DFT results

Calculations on a zinc interstitial in MgO (Fm-3m, No. 225) (+2 charge state, 1 × 10²⁰ defects per cm³, excluding phonon scattering by free carriers) with r2SCAN + T-matrix and Boltzmann transport (remark: this method missed its lab check on dopants that give free carriers; the defect's scattering is probably a little low) yield an average phonon-defect scattering rate at 2 THz due to force-constant changes only of 500 ns⁻¹, an average phonon-defect scattering rate at 3 THz due to force-constant changes only of 640 ns⁻¹, an average phonon-defect scattering rate at 4 THz due to force-constant changes only of 540 ns⁻¹, an average phonon-defect scattering rate at 6 THz due to force-constant changes only of 350 ns⁻¹, an average phonon-defect scattering rate at 8 THz due to force-constant changes only of 190 ns⁻¹ and an average phonon-defect scattering rate at 12 THz due to force-constant changes only of 310 ns⁻¹. Calculations on a hydrogen interstitial in diamond-cubic Ge (-1 charge state, 1 × 10²⁰ defects per cm³, excluding phonon scattering by free carriers) with PBEsol (partly with r2SCAN force constants) + T-matrix and Boltzmann transport (remark: the same calculation in r2SCAN missed its lab check on dopants that give free carriers; from a small supercell, whose images affect the defect strongly; the host's gap nearly or wholly closes in this functional; sensitive to a small gap between the defect's levels) yield an average phonon-defect scattering rate at 0.5 THz due to force-constant changes only of 0.025 ns⁻¹, an average phonon-defect scattering rate at 1 THz due to force-constant changes only of 0.55 ns⁻¹, an average phonon-defect scattering rate at 1.5 THz due to force-constant changes only of 14 ns⁻¹, an average phonon-defect scattering rate at 2 THz due to force-constant changes only of 49 ns⁻¹, an average phonon-defect scattering rate at 3 THz due to force-constant changes only of 30 ns⁻¹ and an average phonon-defect scattering rate at 4 THz due to force-constant changes only of 35 ns⁻¹. Calculations on Sc on Al's site in wurtzite AlN (P63mc) (neutral, 1e20 defects/cm³) with r2SCAN + T-matrix and Boltzmann transport (remark: this method missed its lab check) yield an average phonon-defect scattering rate at 2 THz due to force-constant changes only of 0.28 ns⁻¹, an average phonon-defect scattering rate at 3 THz due to force-constant changes only of 1.6 ns⁻¹, an average phonon-defect scattering rate at 4 THz due to force-constant changes only of 6.3 ns⁻¹, an average phonon-defect scattering rate at 6 THz due to force-constant changes only of 77 ns⁻¹, an average phonon-defect scattering rate at 8 THz due to force-constant changes only of 55 ns⁻¹ and an average phonon-defect scattering rate at 12 THz due to force-constant changes only of 13 ns⁻¹. Calculations on a substitutional arsenic impurity at the boron site in zinc-blende BP (q = +1, 1 unpaired spin, defect density 1e20 cm⁻³, without phonon-carrier scattering) with PBEsol (partly with r2SCAN force constants) + T-matrix and Boltzmann transport (remark: the same calculation in r2SCAN missed its lab check on dopants that give free carriers; leaves out scattering by the defect's spin or reorientation; from a small supercell, whose images affect the defect strongly) yield an average phonon-defect scattering rate at 1.5 THz due to force-constant changes only of 0.096 ns⁻¹, an average phonon-defect scattering rate at 2 THz due to force-constant changes only of 0.33 ns⁻¹, an average phonon-defect scattering rate at 3 THz due to force-constant changes only of 2.3 ns⁻¹, an average phonon-defect scattering rate at 4 THz due to force-constant changes only of 14 ns⁻¹, an average phonon-defect scattering rate at 6 THz due to force-constant changes only of 150 ns⁻¹ and an average phonon-defect scattering rate at 8 THz due to force-constant changes only of 96 ns⁻¹. With r2SCAN + T-matrix and Boltzmann transport, we obtain for Y on Hf's site in monoclinic HfO2 (P21/c) (charge -1, no free-carrier scattering, 1e20 defects/cm³) (remark: this method missed its lab check on dopants that give free carriers; the defect's scattering is probably a little low; the host's anharmonic force constants fit less well than usual) an average phonon-defect scattering rate at 1.5 THz due to force-constant changes only of 0.64 ns⁻¹, an average phonon-defect scattering rate at 2 THz due to force-constant changes only of 2.0 ns⁻¹, an average phonon-defect scattering rate at 3 THz due to force-constant changes only of 9.4 ns⁻¹, an average phonon-defect scattering rate at 4 THz due to force-constant changes only of 20 ns⁻¹, an average phonon-defect scattering rate at 6 THz due to force-constant changes only of 28 ns⁻¹ and an average phonon-defect scattering rate at 8 THz due to force-constant changes only of 55 ns⁻¹. With PBEsol (partly with r2SCAN force constants) + T-matrix and Boltzmann transport, we obtain for a substitutional chlorine impurity at the phosphorus site in zinc-blende InP (F-43m, No. 216) (+2 charge state, 1 × 10²⁰ defects per cm³, excluding phonon scattering by free carriers) (remark: the same calculation in r2SCAN missed its lab check on dopants that give free carriers; the defect's scattering is probably a little low) an average phonon-defect scattering rate at 0.5 THz due to force-constant changes only of 0.11 ns⁻¹, an average phonon-defect scattering rate at 1 THz due to force-constant changes only of 3.6 ns⁻¹, an average phonon-defect scattering rate at 1.5 THz due to force-constant changes only of 47 ns⁻¹, an average phonon-defect scattering rate at 2 THz due to force-constant changes only of 49 ns⁻¹ and an average phonon-defect scattering rate at 3 THz due to force-constant changes only of 140 ns⁻¹. Calculations on a substitutional selenium impurity at the oxygen site in GaInZnO4 (R3m, No. 160) (ordered structure, O site coordinated by 1 Ga and 3 Zn, neutral charge state, defect concentration 1×10²⁰ cm⁻³) with r2SCAN + T-matrix and Boltzmann transport (remark: this method missed its lab check; the real, disordered material conducts heat much less well) yield an average phonon-defect scattering rate at 0.5 THz due to force-constant changes only of 0.0072 ns⁻¹, an average phonon-defect scattering rate at 1 THz due to force-constant changes only of 0.14 ns⁻¹, an average phonon-defect scattering rate at 1.5 THz due to force-constant changes only of 1.2 ns⁻¹, an average phonon-defect scattering rate at 2 THz due to force-constant changes only of 11 ns⁻¹, an average phonon-defect scattering rate at 3 THz due to force-constant changes only of 58 ns⁻¹ and an average phonon-defect scattering rate at 4 THz due to force-constant changes only of 48 ns⁻¹. Calculations on an iron interstitial in zinc-blende SiC (neutral charge state, spin moment 2 μB, defect density 1×10²⁰ cm⁻³) with HSE06 (partly with r2SCAN force constants) + T-matrix and Boltzmann transport (remark: the same calculation in r2SCAN missed its lab check; leaves out scattering by the defect's spin or reorientation; from a small supercell, whose images affect the defect strongly) yield an average phonon-defect scattering rate at 2 THz due to force-constant changes only of 0.24 ns⁻¹, an average phonon-defect scattering rate at 3 THz due to force-constant changes only of 1.5 ns⁻¹, an average phonon-defect scattering rate at 4 THz due to force-constant changes only of 6.7 ns⁻¹, an average phonon-defect scattering rate at 6 THz due to force-constant changes only of 94 ns⁻¹, an average phonon-defect scattering rate at 8 THz due to force-constant changes only of 120 ns⁻¹ and an average phonon-defect scattering rate at 12 THz due to force-constant changes only of 120 ns⁻¹.